DFT results

## Na2AuInP2 (P-4m2, tetragonal)
MS2 results
volume: 20.8 Å³ per atom

## Na3SbTe4 (Pm-3m, cubic)
rSCAN results
remark: doubtful: it includes the strain energy of another functional's geometry
formation energy: -0.26 eV per atom

## ordered Ge0.125Si0.875 (R3m, rhombohedral)
DFT-LDA results
volume: 20.1 Å³ per atom

## Na2TaSbO6 (R-3, rhombohedral)
r²SCAN results
remark: doubtful: it includes the strain energy of another functional's geometry
formation energy: -2.37 eV per atom

## RuSTe (Cm), +2% biaxial strain in the (001) plane
GGA-PBEsol results
density of states within about 0.2 eV of the Fermi level: 0.579 states/eV per atom
energy relative to the unstrained cell: 9.578 meV/atom
mean in-plane stress, positive in tension: 3.888 GPa

## LiMnPO4 (I-4, tetragonal)
PW91 results
formation energy: -2.18 eV per atom

## Hg2ZnTe3 (P3m1)
GGA-PBEsol results
calculated band gap: 0.00 eV

## ordered Mg0.5Zn0.5O (P-4m2, tetragonal)
GGA-PBE results
mean electron effective mass: 0.26 electron masses